- HoB₃ (Pmc2₁): the RPA on the rivals' mixture (on r2SCAN's orbitals) RPA energy relative to competing phases 43 meV atom⁻¹